- Ni at the (11-23)[1-100] symmetric tilt grain boundary of hcp Ru, solute swapped for a Ru atom 0.6 Å from the plane of the boundary, one per 0.83 nm² of boundary area: r2SCAN (remark: this method missed its lab check) ΔE_seg (bulk Ru substitutional reference, negative = exothermic segregation) -0.34 eV